Simulation summary

Formula & Space group & Functional & Total magnetic moment per atom [μ_B/atom] \\
\hline
SrHfP$_{2}$ & I$\bar{4}$2d & r2SCAN & 0.00 \\